Task: estimate the r²SCAN on r²SCAN+rVV10 geometries result for the reaction Ga-O + NH3 → Ga-NH2 + H-O of one molecule with one Ga-O bond in Ga2O3 glass (at one 1.78 Å bond picked for a low transition state, with the attacked Ga bonded to 4 O, and the leaving O to 2 Ga at an angle of 140° to the bond) (remark: barely checked against measurements; a learned potential made the glass; other bonds change too; probably about 0.2 eV too low, to judge by coupled cluster on molecules; the search is unsure in glasses with a metal; the attacked bond doesn't fully break).
Answer: transition-state energy relative to the gas-phase molecule and pristine glass 0.55 eV and reaction barrier measured from the molecule's most stable state beside the bond 0.43 eV

Q: What does HISS give for B on Si's site next to C on Si's site in β-Si3N4 [P63/m] (net spin 0 μB at charge -1 and 1 μB at charge -2) (remark: the pair isn't bound at some charges; such values missed their lab check)?
A: The E_rel (q = -1, from the q = -2 geometry) is 1.33 eV, the S (q = -1, from the q = -2 geometry) is 18, the ħΩ (charge -1, -1/-2 configuration coordinate) is 68 meV, the ħΩ (charge -2, -1/-2 configuration coordinate) is 45 meV and the PL band width W(0 K) for hole capture by the -2 state is 0.44 eV.

Q: What does HSE give for a substitutional Ge impurity at the Al site neighboring a substitutional Ti impurity at the Al site in wurtzite aluminum nitride (charge -1, spin 1/2, about Cs symmetry, nucleus: Ti with 4 N at 1.88 to 2.20 Å and 1 Ge at 2.62 Å, part of the defect and with the most spin)?
A: The N↑ − N↓ in the atom's Voronoi cell is 0.848 electrons, the site-projected net spin of s character (PAW sphere) is 0.007 electrons, the p-projected spin magnetization within the atom's PAW sphere is 0.006 electrons and the integrated d spin density inside the atomic PAW sphere is 0.771 electrons.

Q: What does r²SCAN+rVV10 give for Ruddlesden-Popper Sr5Ti4O13 with 1 La for Sr and 1 Sc for Ti in 2 formula units (lowest arrangement found, stress-free, space group P1, the ideal Ruddlesden-Popper cell's axes a ≤ b) (remark: not checked against measurements)?
A: The lattice parameter a is 3.900 Å, the b is 3.904 Å, the c lattice parameter is 36.177 Å, the V per formula unit is 275.44 Å3, the mean metal–anion–metal bridging angle between octahedra is 171.2 degrees and the largest deviation of α, β or γ from 90° is 0.1 degrees.

Q: What does ωB97X-D3(BJ) give for the gas-phase oxidative addition Pt(CH3)2(cod) + Cl2 → Pt(CH3)2(cod)Cl2 (cod: 1,5-cyclooctadiene)?
A: The entropy of the singlet transition state relative to the separated reactants at 298 K and 1 bar is -150.0 J/(mol K) and the vibrational zero-point component of Δ‡H on the singlet PES referenced to the separated reactants is 2.5 kJ mol⁻¹.

Task: estimate the r²SCAN result for As on Ga's site next to C on As's site in zinc-blende GaAs [F-43m] (charge +1, C3v symmetry, local vibrational mode: the highest of 2, 2-fold degenerate).
Answer: harmonic vibrational frequency shift on substituting ¹³C for the defect's ¹²C -19.2 cm-1

Q: What does RPBE//rev-vdW-DF2 give for AlH3(N(CH3)3) adsorbed on Al/Co-terminated CoAl(110) precovered with 14.3 Al per nm² (0.91 nm² cell) (remark: the same calculation in rev-vdW-DF2 missed its lab check on clean surfaces; it may split as it lands)?
A: The change in adsorbate binding energy from the clean surface (positive = weakened, negative = strengthened) is 1.49 eV.

Task: estimate the HSE06-D3(BJ)//r²SCAN+rVV10 result for the etch step (*Si)GeBr3 + Br2(g) → *SiBr + GeBr4(g) (Br2 breaking the last Ge-Si back bond) on (111)-oriented silicon in which every top surface atom carries one H atom (1.15 nm² cell) (remark: not checked against measurements).
Answer: reactant adsorption energy (negative if bound) -0.46 eV and energy of the separated products relative to the separated reactants -1.67 eV

Q: What does r²SCAN give for C substituting for P at the Ga core of the Lomer edge dislocation in gallium phosphide [F-43m, no. 216] (Burgers vector 1/2⟨110⟩, line along ⟨110⟩, glide plane (001), core structure: 5/7 ring, one defect per 15.4 Å of line) (remark: the crystal between the cell's cores is strongly sheared)?
A: The nearest-neighbor distance of C at the dislocation core, charge state -1 is 1.96 Å, the Löwdin charge on C at the dislocation core in charge state -1 is -0.79 e, the separation between the most favourable binding site and the centre of the dislocation core in charge state -1 is 5.7 Å and the excess Voronoi cell volume in the defect-free core at its preferred segregation site (charge state -1) is -7.2 %.

Q: What does r²SCAN molecular dynamics give for one impact of a neutral 25 eV Ne atom on monoclinic-phase HfO2(-111) without adsorbates (incident along the normal, on a line that passes 0.80 Å from O 1.2 Å below the top and 1.59 Å from Hf 1.2 Å below the top, slab at 0 K, depths below the host's highest atom, negative above it) (remark: one trajectory, not a mean)?
A: The ΔE_pot at 0.8 fs is -0.02 eV, the ΔE_pot at 5 fs is -0.02 eV, the ΔE_pot at 9.2 fs is 0.18 eV, the ΔE_pot at 13.5 fs is 2.01 eV, the ΔE_pot at 18.3 fs is 9.77 eV and the ΔE_pot at 19.4 fs is 10.71 eV.

Task: estimate the r²SCAN+rVV10 result for the reaction As-Se + HF → As-F + H-Se of one molecule with one As-Se bond in amorphous As2Se3 (at one 2.41 Å bond picked as typical, with the attacked As bonded to 3 Se, and the leaving Se to 2 As at an angle of 94° to the bond, at the transition state) (remark: a learned potential made the glass; the highest of 2 saddles).
Answer: Bader charge on the attacked As atom 0.91 e, QTAIM charge of the leaving Se atom -0.09 e, Bader charge of the fluorine from the molecule -0.72 e and q_Bader(transferred H) -0.02 e

Q: What does r²SCAN give for Al2O3/In0.5Ga0.5As(110) interface with a nearby arsenic vacancy (9.1 Å into the In0.5Ga0.5As from interface 2, the lower (110) face of In0.5Ga0.5As against Al2O3, at a site bonded to 2 Ga + 2 In) (remark: one site in one model; the defect moves or rebonds away from this site; the same calculation in HSE06 missed its lab check)?
A: The defect effective U parameter centered on charge state -2 is -0.10 eV.